- NaSnN(11-20) [#186], thickness t = 5.0 Å: HSE06@PBE EA 2.01 eV